amorphous InGaZnO4 of low density (5.53 g/cm³), In atom (neighbours O at 2.07, 2.09, 2.10, 2.14 and 2.20 Å; nearest metal In at 3.27 Å), defect-free, quenched sample 8 by r2SCAN (remark: not checked against measurements; a learned potential made the glass) → initial-state In 1s core-level binding energy shift relative to the In average in the defect-free film -0.06 eV